Calculated properties

With hybrid DFT (HSE06), we obtain for an O-vacancy–F complex near the interface of HfO₂ on SiO₂ on Si(001) (model 2) (at a depth of 0.0 Å in Si, measured from interface 1 between its upper (001) face and SiO₂) (remark: one site in one model; not checked against measurements) a binding energy (positive if bound) relative to a free F atom (charge 0 before and after) of 3.83 eV, a binding energy (positive if bound) relative to a free F atom (Fermi level at the VBM of Si) of 4.86 eV, a binding energy (positive if bound) relative to a free F atom (Fermi level at mid-gap of Si) of 4.30 eV and a binding energy (positive if bound) relative to a free F atom (Fermi level at the CBM of Si) of 4.35 eV.
Calculations on an O atom (neighbours In at 2.04 Å (which has 6 O), In at 2.05 Å (5 O), In at 2.11 Å (6 O)) in amorphous 10:1:1 indium-gallium-zinc oxide (pristine, quenched model 5, 1 eV broadening, energies calibrated against the measured ZnO peak) with LAK with a full core hole on r2SCAN geometries (remark: such values missed their lab check; a learned potential made the glass) yield an onset of the O K-edge absorption (where the cross-section reaches 0.25 Mb) of 531.36 eV, a centroid of the O K-edge absorption (over 528 to 548 eV) of 538.45 eV, a peak energy of the O K-edge absorption (1st of 3 peaks) of 533.3 eV, a peak energy of the O K-edge absorption (2nd of 3 peaks) of 537.1 eV and a peak energy of the O K-edge absorption (3rd of 3 peaks) of 539.2 eV.
Calculations on a free-standing (100) film of 6 cation layers cut from non-polar orthorhombic (Pbcn) Hf0.5Zr0.5O2 (indexed on a 4.9 × 5.7 × 5.2 Å cell, Hf and Zr in alternate planes, with 1 HF taken up on each face per 30 Å² cell) with r2SCAN+rVV10 (remark: not checked against measurements) yield a surface stress along the cell's 5.21 Å edge (positive if tensile) of -1.65 N/m, a surface stress perpendicular to the cell's 5.21 Å edge (positive if tensile) of 1.08 N/m and a magnitude of the shear surface stress along the cell's 5.21 Å edge of 0.89 N/m.
With rev-vdW-DF2, we obtain for Co(EtCp)2 adsorbed on Si-terminated CoSi2(111) precovered with 2.7 N(CH3)2 per nm² (slab area 1.49 × 10⁻¹⁴ cm² per cell) a net Bader charge on the adsorbate of 0.34 e, a work function change on adsorption of -0.89 eV and a highest harmonic wavenumber of the adsorbate of 3136 cm-1.
With r2SCAN+rVV10, we obtain for the band of the Zn-O stretch of O bonded to two Ga and two Zn (mixed with the Zn-C stretch of CH2 bonded to C and Zn; one mode per cell) at the reacting site before the step O-H* + O-ZnEt* → (O)2Zn* + C2H6 (earlier: ZnEt2 binds at O-H and loses Et as C2H6) on OH-terminated amorphous InGaZnO₄ (6.9 OH nm⁻²) (computational cell 1.2 nm² in area) (remark: not checked against measurements; one small patch, and a learned potential made the glass) an infrared intensity (per cell, field normal to the surface) of 4.7 km/mol.
Calculations on the metal atom (of those within 4 Å) whose 1s level changes most at an O vacancy (charge +2) in amorphous 1:1:2 indium-gallium-zinc oxide with HSE06 ΔSCF on r2SCAN geometries (remark: not checked against measurements; a learned potential made the glass; some sites include a lasting rearrangement of the glass) yield a scatter (1σ) of the core-level Zn 2p binding-energy shift (over 22 sites where that is Zn) of 0.29 eV.
Calculations on a V_O–N pair near the monoclinic HfO₂(001)/amorphous SiO₂ heterointerface (z = 0.8 Å into m-HfO₂, with z = 0 at interface 2) with hybrid DFT (HSE06) (remark: one site in one model) yield a net spin moment (charge state +5) of 0.00 μB, a length of the N atom's shortest bond, to O (charge state +5) of 1.230 Å and an intrinsic atomic orbital (IAO) charge of the N atom (charge state +5) of 0.34 e.
Calculations on Na on Al's site in wurtzite AlN (P63mc) (charge -1, spin 1/2, about Cs symmetry, nucleus: Al with 4 N at 1.88 to 1.90 Å, 4.57 Å from the atom with the most spin, mean of 2 alike) with DD-PBE0 on HSE06 geometries (remark: the isotropic part lacks core polarization) yield an isotropic ²⁷Al hyperfine coupling a of 0.64 MHz and an axial ²⁷Al hyperfine coupling b (A∥ = a + 2b) of 1.37 MHz.
Calculations on one impact of a neutral 50 eV Ar atom on free monolayer of h-BN (incident at 75° from the normal, on a line that passes 1.75 Å from N at the top and 1.78 Å from B at the top, slab at 0 K, depths below the host's highest atom, negative above it) with r2SCAN molecular dynamics (remark: one trajectory, not a mean) yield a gain in potential energy (at 26 fs) of 0.69 eV, a gain in potential energy (at 30.2 fs) of 1.05 eV, a gain in potential energy (at 40.4 fs) of 2.91 eV, a gain in potential energy (at 47.3 fs) of 2.27 eV, a gain in potential energy (at 69.3 fs) of 2.68 eV and a gain in potential energy (at 87 fs) of 1.98 eV.
Calculations on the gas-phase reaction Mo(MeCp)(CO)2(NO) + Si(NH2)4 → Mo(NHSi(NH2)3)(CO)2(NO) + MeCpH (second reactant: a molecular model of an amino group; surface modeled: silicon nitride; MeCpH: 1-methylcyclopentadiene) with ωB97X-D3(BJ) (ωB97X-V for some structures) (remark: another of the model's groups binds in the highest saddle, which may lie too low) yield an activation entropy at 298 K and 1 bar (from separated reactants, singlet path) of -189.2 J/(mol K) and a zero-point contribution to the activation enthalpy (from separated reactants, singlet path) of -10.3 kJ/mol.
With rev-vdW-DF2, we obtain for gaseous Mn2(C7H12N3)2(C5H5)2 (C7H12N3 has SMILES C1CN=C2[N-]CCCN2C1) (from the crystal with space group P-1, 1 formula unit per primitive cell) (remark: the crystal's bond lengths may be wrong, to judge by measurements) a dipole moment of 0.00 D, a lowest harmonic wavenumber of 17 cm-1, a mean Mn-N bond length of 2.176 Å, a mean Mn-C bond length of 2.453 Å and a mean bridged Mn-Mn distance of 2.814 Å.
With PBEsol on HSE06 geometries, we obtain for the B-F pair (B_Ge–Fᵢ) in zincblende GeSi (an ordered alloy, charge -1, spin 1/2, about Cs symmetry, nucleus: Si with 4 Ge at 2.39 to 2.40 Å, 5.51 Å from the atom with the most spin) (remark: this charge is never the stable one; probably depends on the cell's size; the isotropic part lacks core polarization) an isotropic ²⁹Si hyperfine coupling a of -38.7 MHz and an axial ²⁹Si hyperfine coupling b (A∥ = a + 2b) of -2.91 MHz.